First-principles data

Q: What does DFT (r2SCAN) give for MnGeOS in P4/nmm?
A: The EFG V_zz (Mn) is 9.83 ×10²¹ V/m², the electric field gradient asymmetry η at the manganese nucleus is 0.00, the absolute value of eQV_zz/h at the manganese nucleus is 78.4 MHz, the highest nuclear quadrupole resonance frequency of manganese is 23.5 MHz, the EFG V_zz (Ge) is -9.73 ×10²¹ V/m² and the electric field gradient asymmetry η at the germanium nucleus is 0.00.